- 4H-silicon carbide, Mo on the Si site, 4H polytype, charge +1, spin 1/2, on the quasi-cubic site of Si, about Cs symmetry, nucleus: C with 3 Si at 1.88 to 1.92 Å and 1 Mo at 1.97 Å, 1.97 Å from the atom with the most spin: r²SCAN on HSE06 geometries (remark: in a test radical the isotropic part was over 25% off the all-electron value) isotropic ¹³C hyperfine coupling constant -11.0 MHz, dipolar ¹³C hyperfine coupling constant T (A∥ = a_iso + 2T) 1.34 MHz